Task: estimate the r2SCAN+rVV10 result for BaAsSe3 (P2_1/c, #14) (evaluated at temperature T = 300 K).
Answer: median mean free path of heat carriers 26 nm, median group velocity of heat-carrying phonons 1.5 km/s and κ-weighted median phonon relaxation time 14 ps

Task: estimate the r2SCAN result for ZrIrSb (F-43m) (at 600 K).
Answer: median mean free path of heat carriers 24 nm, median group velocity of heat-carrying phonons 2.4 km/s and κ-weighted median phonon relaxation time 9.8 ps

Task: estimate the r2SCAN+U result for SrMn2F6 (P-31m, #162) (evaluated at temperature T = 300 K).
Answer: median mean free path of heat carriers 14 nm, median group velocity of heat-carrying phonons 2.4 km/s and κ-weighted median phonon relaxation time 5.3 ps

Task: estimate the r2SCAN result for CaAsP (Pm) (at 300 K).
Answer: median mean free path of heat carriers 24 nm, median group velocity of heat-carrying phonons 2.6 km/s and κ-weighted median phonon relaxation time 8.1 ps

Task: estimate the r2SCAN result for iron trigallide (P4_2/mnm, #136) (evaluated at temperature T = 600 K).
Answer: median mean free path of heat carriers 25 nm, median group velocity of heat-carrying phonons 2.7 km/s and κ-weighted median phonon relaxation time 8.1 ps

Q: What does r2SCAN give for 18H-silicon carbide (evaluated at temperature T = 600 K)?
A: The median mean free path of heat carriers is 160 nm, the median group velocity of heat-carrying phonons is 6.6 km/s and the κ-weighted median phonon relaxation time is 15 ps.

Q: What does r2SCAN+U give for Mg5NiO6 (C2/m, #12) (evaluated at temperature T = 300 K)?
A: The median mean free path of heat carriers is 97 nm, the median group velocity of heat-carrying phonons is 5.4 km/s and the κ-weighted median phonon relaxation time is 16 ps.

Task: estimate the r2SCAN+U result for Ca2NiWO6 (P2_1/c, #14) (evaluated at temperature T = 600 K).
Answer: median mean free path of heat carriers 14 nm, median group velocity of heat-carrying phonons 3.1 km/s and κ-weighted median phonon relaxation time 3.9 ps

Q: What does r2SCAN give for SrSiN2 (P2_1/c, #14) (evaluated at temperature T = 300 K)?
A: The median mean free path of heat carriers is 5.3 nm, the median group velocity of heat-carrying phonons is 2.8 km/s and the κ-weighted median phonon relaxation time is 3.0 ps.

Task: estimate the r2SCAN+U result for Ca2V3O8 (C2/m, #12) (evaluated at temperature T = 300 K).
Answer: median mean free path of heat carriers 32 nm, median group velocity of heat-carrying phonons 3.8 km/s and κ-weighted median phonon relaxation time 6.8 ps

Task: estimate the r2SCAN result for Ga4AsP3 (P-43m) (at 300 K).
Answer: median mean free path of heat carriers 370 nm, median group velocity of heat-carrying phonons 3.0 km/s and κ-weighted median phonon relaxation time 130 ps

Q: What does r2SCAN give for Nd2O2Te (I4/mmm) (at 300 K)?
A: The median mean free path of heat carriers is 15 nm, the median group velocity of heat-carrying phonons is 2.3 km/s and the κ-weighted median phonon relaxation time is 8.2 ps.

Q: What does r2SCAN give for Aurivillius-phase strontium bismuth tantalate (Cmc2_1, #36) (evaluated at temperature T = 300 K)?
A: The median mean free path of heat carriers is 1.6 nm, the median group velocity of heat-carrying phonons is 1.9 km/s and the κ-weighted median phonon relaxation time is 1.1 ps.

Task: estimate the r2SCAN+U result for FeCrO3 (R-3, #148) (evaluated at temperature T = 300 K).
Answer: median mean free path of heat carriers 67 nm, median group velocity of heat-carrying phonons 4.3 km/s and κ-weighted median phonon relaxation time 14 ps

Q: What does r2SCAN give for Al2(Se2O5)(SeO3)2 (Pc, #7) (evaluated at temperature T = 300 K)?
A: The median mean free path of heat carriers is 69 nm, the median group velocity of heat-carrying phonons is 2.8 km/s and the κ-weighted median phonon relaxation time is 20 ps.

Task: estimate the r2SCAN+rVV10 result for scandium(III) telluride (P2_1/m, #11) (evaluated at temperature T = 600 K).
Answer: median mean free path of heat carriers 23 nm, median group velocity of heat-carrying phonons 1.9 km/s and κ-weighted median phonon relaxation time 11 ps